Computed values

formula & functional & remark & solute segregation energy from the preferred site in bulk aluminum (negative for binding) [eV] \\
\hline
diffusion of Si within the plane of the Σ3 (112)/[1-10] symmetric tilt GB of FCC Al & r2SCAN & this method missed its lab check & -0.21 \\